ordered CaZr₀.₅Ti₀.₅N₂ (P4mm)
functional: r2SCAN
mass density: 3.890 g/cm³
avg. NN distance rNN: 2.059 angstrom
unit-cell edge length a: 3.859 angstrom
cell length c: 7.888 angstrom
mean first-shell distance at the Ca site: 2.954 angstrom

Ti₆GaC (R3̄)
functional: r2SCAN
mass density: 4.927 g/cm³
avg. NN distance rNN: 2.172 angstrom
unit-cell edge length a: 7.808 angstrom
cell length c: 7.066 angstrom
mean C-site bond distance (CN = 6): 2.075 angstrom

TiIrCuAl (F4̄3m)
functional: r2SCAN
mass density: 9.863 g/cm³
avg. NN distance rNN: 2.624 angstrom
unit-cell edge length a: 6.061 angstrom
mean Ir-site bond distance (CN = 8): 2.624 angstrom

Li₂ZnGeTe₄ (I4̄2m)
functional: r2SCAN
mass density: 4.657 g/cm³
avg. NN distance rNN: 2.645 angstrom
unit-cell edge length a: 6.052 angstrom
cell length c: 12.89 angstrom
mean Li-site bond distance (CN = 4): 2.714 angstrom

Lu4SnC2As (P-6m2)
functional: PBEsol
mass density: 10.04 g/cm³
avg. NN distance rNN: 2.557 angstrom
unit-cell edge length a: 3.496 angstrom
cell length c: 14.34 angstrom
mean As-site bond distance (CN = 12): 3.187 angstrom

YScPd₂Ga₂ (P3̄m1)
functional: r2SCAN
mass density: 7.223 g/cm³
avg. NN distance rNN: 2.713 angstrom
unit-cell edge length a: 4.413 angstrom
cell length c: 6.627 angstrom
mean Pd-site bond distance (CN = 3): 2.548 angstrom

MnGe₄SSe₄ (R3m)
functional: PBEsol
remark: not the ground state
mass density: 5.595 g/cm³
avg. NN distance rNN: 2.679 angstrom
unit-cell edge length a: 3.873 angstrom
cell length c: 47.53 angstrom
mean Mn-site bond distance (CN = 3): 2.524 angstrom

Th2As2Se (P-3m1)
functional: PBEsol
mass density: 8.645 g/cm³
avg. NN distance rNN: 2.949 angstrom
unit-cell edge length a: 5.000 angstrom
cell length c: 6.146 angstrom
mean As-site bond distance (CN = 4): 2.912 angstrom

ordered SrSe₀.₂₅Te₀.₇₅ (Cmmm)
functional: r2SCAN
mass density: 4.678 g/cm³
avg. NN distance rNN: 3.269 angstrom
unit-cell edge length a: 9.348 angstrom
unit-cell edge length b: 13.21 angstrom
cell length c: 4.669 angstrom
mean Sr-site bond distance (CN = 6): 3.304 angstrom

K₂LuAlO₄ (P2/m)
functional: r2SCAN
mass density: 5.384 g/cm³
avg. NN distance rNN: 2.200 angstrom
unit-cell edge length a: 5.472 angstrom
unit-cell edge length b: 3.182 angstrom
cell length c: 6.365 angstrom
angle β between the conventional lattice vectors a and c: 106.7 deg

ordered In₀.₂₅Ga₀.₇₅P₀.₂₅Sb₀.₇₅ (Pmm2)
functional: r2SCAN
mass density: 5.345 g/cm³
avg. NN distance rNN: 2.595 angstrom
unit-cell edge length a: 4.284 angstrom
unit-cell edge length b: 4.286 angstrom
cell length c: 12.18 angstrom
mean Ga-site bond distance (CN = 4): 2.585 angstrom

K₂Bi₂O₅ (P1)
functional: PBEsol
remark: doubtful
mass density: 5.400 g/cm³
avg. NN distance rNN: 2.190 angstrom
unit-cell edge length a: 5.845 angstrom
unit-cell edge length b: 6.090 angstrom

Pb₃HgSTe₃ (R3m)
functional: r2SCAN
mass density: 8.283 g/cm³
avg. NN distance rNN: 3.096 angstrom
unit-cell edge length a: 4.453 angstrom
cell length c: 43.33 angstrom
mean Hg-site bond distance (CN = 6): 3.079 angstrom

NbRu₅ (Cmmm)
functional: r2SCAN
mass density: 11.60 g/cm³
avg. NN distance rNN: 2.640 angstrom
unit-cell edge length a: 3.826 angstrom
unit-cell edge length b: 11.75 angstrom
cell length c: 3.810 angstrom
mean Ru-site bond distance (CN = 12): 2.716 angstrom

LaCoO₃ (R3̄c)
functional: r2SCAN
mass density: 7.415 g/cm³
avg. NN distance rNN: 2.023 angstrom
unit-cell edge length a: 5.423 angstrom
cell length c: 12.97 angstrom
mean Co-site bond distance (CN = 6): 1.926 angstrom
lab value: density = 7.3 g/cm³ (perovskite, from unit-cell volume), a = 3.824 Å (perovskite)

ScHfN₂ (R3̄m)
functional: r2SCAN
mass density: 9.104 g/cm³
avg. NN distance rNN: 2.248 angstrom
unit-cell edge length a: 3.188 angstrom
cell length c: 15.63 angstrom
closest interatomic contact involving scandium: 2.270 angstrom

Zr2TiMoN4 (I4/mmm)
functional: PBEsol
mass density: 7.390 g/cm³
avg. NN distance rNN: 2.174 angstrom
unit-cell edge length a: 4.422 angstrom
cell length c: 8.786 angstrom
mean Mo-site bond distance (CN = 6): 2.228 angstrom

ordered W₀.₅Mo₀.₅Se₁.₅Te₀.₅ (P3m1)
functional: r²SCAN+D3(BJ)
mass density: 8.242 g/cm³
avg. NN distance rNN: 2.562 angstrom
unit-cell edge length a: 3.354 angstrom
cell length c: 13.33 angstrom
mean W-site bond distance (CN = 6): 2.540 angstrom

Mg2Si (Fm-3m), +2% biaxial strain in the (110) plane
functional: r2SCAN
mass density: 1.947 g/cm³
avg. NN distance rNN: 2.748 angstrom
smallest first-neighbour distance of magnesium: 2.748 angstrom
maximum distance from Mg to its first-shell neighbors: 2.792 angstrom
perpendicular strain ε⊥ along the (110) normal: -0.750 %
lab value: unstrained Mg2Si (fluorite, Fm-3m): density = 1.94 g/cm³ (293 K)

ScCo₃B (Pm3̄m)
functional: r2SCAN
mass density: 6.892 g/cm³
avg. NN distance rNN: 2.072 angstrom
unit-cell edge length a: 3.827 angstrom
mean Sc-site bond distance (CN = 12): 2.706 angstrom

Ba₂MnTeO₆ (Fm3̄m), +0.75% biaxial strain in the (001) plane
functional: HSE06
remark: not the ground state
mass density: 6.564 g/cm³
avg. NN distance rNN: 2.149 angstrom
smallest first-neighbour distance of manganese: 2.153 angstrom
maximum distance from Mn to its first-shell neighbors: 2.208 angstrom
perpendicular strain ε⊥ along the (001) normal: -0.695 %

Ag₂TiSTe₂ (Cmc2₁)
functional: r2SCAN
remark: doubtful: the cells may differ in a second way, such as a distortion that only some of them made, so their differences needn't come from the stated change
mass density: 6.323 g/cm³
avg. NN distance rNN: 2.522 angstrom
unit-cell edge length a: 13.43 angstrom
unit-cell edge length b: 6.807 angstrom
cell length c: 6.329 angstrom
avg. distance from S to its 4 NNs: 2.457 angstrom

ordered Ga₀.₅Al₀.₅BSb₂ (Amm2)
functional: HSE06
mass density: 5.426 g/cm³
avg. NN distance rNN: 2.413 angstrom
unit-cell edge length a: 3.983 angstrom
unit-cell edge length b: 7.965 angstrom
cell length c: 11.68 angstrom
mean Sb-site bond distance (CN = 4): 2.475 angstrom

HfW (P4/nmm)
functional: r2SCAN
mass density: 16.07 g/cm³
avg. NN distance rNN: 2.804 angstrom
unit-cell edge length a: 3.228 angstrom
cell length c: 7.183 angstrom
mean Hf-site bond distance (CN = 14): 3.160 angstrom